First-principles data

formula; space group; system; theory; remark; surface energy [J/m2]
orthorhombic Pt3Ge2; No. 63; (100)-oriented surface; DFT (r2SCAN); -; 1.13
tetragonal Pt2In; No. 141; (118)-oriented surface; DFT (r2SCAN); -; 1.23
tetragonal Ta2Ge; No. 140; (112)-oriented surface; DFT (r2SCAN); -; 1.99
Ba2CuScO4; P4/mmm; (110) surface; DFT (r2SCAN); -; 0.91
cubic Rb2HgAsI6; No. 225; (311)-oriented surface; r²SCAN+rVV10; -; 0.17
rhombohedral Sc3MgNi4; No. 166; (01-15)-oriented surface, spin polarization neglected; DFT (r2SCAN); -; 1.59
tetragonal BaCdBi2; No. 139; (114)-oriented surface; r²SCAN+rVV10; -; 0.64
tetragonal V2B; No. 87; (103)-oriented surface; DFT (r2SCAN); -; 3.59
tetragonal ZnBeGe2N4; No. 82; (121)-oriented surface; DFT (r2SCAN); may be polar; 2.36
rock-salt praseodymium mononitride; No. 225; (100)-oriented surface; DFT (r2SCAN); -; 0.82
tetragonal AgZn2AlTe4; No. 82; (103)-oriented surface; DFT (r2SCAN); -; 0.39
monoclinic Cd2Sn2SbAs3; No. 5; (20-1)-oriented surface; r²SCAN+rVV10; -; 0.70